Within DFT-r2SCAN, In2 Te3 Yb1 (space group I4/mmm) is found to have a ρ_calc of 6.95 g/cm3, an E_hull (compound itself excluded from the hull) of 68 meV per atom, a cohesion energy of 3.13 eV per atom and a DOS(EF) of 0.95 per eV per atom. TiP-type zirconium monoarsenide (space group P6₃/mmc) was studied in r2SCAN+rVV10, where its ρ_calc equals 6.79 g/cm3, its E_hull (compound itself excluded from the hull) equals -210 meV per atom, its cohesion energy equals 5.87 eV per atom and its DOS(EF) equals 0.33 per eV per atom. Ce1 P2 Ru2 (space group I4/mmm) was studied in DFT-r2SCAN, where its ρ_calc equals 8.31 g/cm3, its cohesion energy equals 5.78 eV per atom and its DOS(EF) equals 0.608 per eV per atom. Within DFT-r2SCAN, B6 Cr2 Th1 (space group Immm) is found to have a ρ_calc of 7.84 g/cm3, an E_hull (compound itself excluded from the hull) of -5 meV per atom, a cohesion energy of 6.12 eV per atom and a DOS(EF) of 0.29 per eV per atom.